First-principles data

nickel [Fm-3m], one sulfur atom captured by a single vacancy, ferromagnetic phase, 12 Ni in the first shell of S, counting vacancy creation, S2 gas as the sulfur source; PBEsol on rescaled RPBE geometries (remark: not checked against measurements); solution energy E_sol excluding zero-point energy -0.69 eV; ZPE-corrected solution energy (ZPE from RPBE) -0.69 eV
an extra P atom in amorphous Ta50N32O18, relaxed from the largest voids, mean over sites; PBEsol on r2SCAN geometries (remark: not checked against measurements; a learned potential made the glass; the glass settled further at some sites); solution energy relative to bulk P -1.01 eV
TiAl3 [I4/mmm], Os on Al's site, the lowest of the inequivalent sites; DFT-r2SCAN (remark: not checked against measurements); solution energy of Os relative to bulk Os and bulk Al 0.46 eV
Ta5N6 [P63/mcm], tin interstitial; DFT-r2SCAN (remark: not checked against measurements; the ideal crystal is unstable in this method; it pushes an atom of Ta off its site); solution energy of Sn relative to bulk Sn 5.82 eV
tantalum monocarbide [Fm-3m], bound S–vacancy pair, with the vacancy on the Ta site,, S at Ta vacancy, 5 Ta and 6 C neighbours, host C displaced off lattice sites, vacancy formation included, S from H2S releasing H2, elemental Ta reference; PBEsol on rescaled r2SCAN geometries (remark: not checked against measurements); solution energy E_sol excluding zero-point energy 6.26 eV; ZPE-corrected solution energy (ZPE from r2SCAN) 6.20 eV
Pd2Si [P-62m], interstitial Ni; RPBE on r2SCAN geometries (remark: not checked against measurements; it pushes an atom of Pd off its site); solution energy of Ni relative to bulk Ni 0.36 eV
Ti2AlC [P63/mmc], Ar trapped at a vacancy of Al, Ar next to 6 Ti and 6 Al, including the vacancy's formation, Ar taken from Ar gas, removed Al referred to the pure element; RPBE on rescaled r2SCAN geometries (remark: not checked against measurements); solution energy E_sol excluding zero-point energy 5.30 eV; ZPE-corrected solution energy (ZPE from r2SCAN) 5.33 eV
Ni2Al3 [P-3m1], nickel-site rhenium, chemical potentials bounded by the elemental phases or spontaneous vacancy formation, competing compounds not considered; PBEsol on r2SCAN geometries (remark: not checked against measurements); solution energy of Re under Ni-rich conditions, relative to bulk Re 2.45 eV; solution energy of Re under Al-rich conditions, relative to bulk Re 0.89 eV
zirconium mononitride [Fm-3m], zirconium-site yttrium; PBEsol on r2SCAN geometries (remark: not checked against measurements); solution energy of Y relative to bulk Y and bulk Zr 0.23 eV
hafnium monocarbide [Fm-3m], carbon-site nickel, chemical potentials bounded by the elemental phases or spontaneous vacancy formation, competing compounds not considered; PBEsol on r2SCAN geometries (remark: not checked against measurements); solution energy of Ni under Hf-rich conditions, relative to bulk Ni 2.11 eV; solution energy of Ni under C-rich conditions, relative to bulk Ni 3.32 eV
W2C [P-31m], interstitial Be; DFT-r2SCAN (remark: not checked against measurements); solution energy of Be relative to bulk Be 1.68 eV
titanium monosilicide [Pnma], silicon-site yttrium, chemical potentials bounded by the elemental phases or spontaneous vacancy formation, competing compounds not considered; PBEsol on r2SCAN geometries (remark: not checked against measurements); solution energy of Y under Ti-rich conditions, relative to bulk Y 2.89 eV; solution energy of Y under Si-rich conditions, relative to bulk Y 4.60 eV